DFT results

[DFT-PBEsol] BaPbHgO2I2 [Cm, monoclinic]: K_0 = 32 GPa
[PET-OMat-S (machine-learned potential)] Fe2AlGe [Pmmm, orthorhombic], P4/mmm order with 33% unlike pairs: average volume per atom = 11.8 Å3/atom